First-principles data

HSE12s predicts that SrCdAg5 in I-4m2, tetragonal (remark: doubtful) has an average DOS within approximately ±0.2 eV of the Fermi level of 0.387 states/eV per atom. PBEsol predicts that Au3AgZn4 in R-3m, rhombohedral (pressure: 20 GPa) has a lowest ω_opt(Γ) (< 0 if imaginary) of 64.25 cm^-1.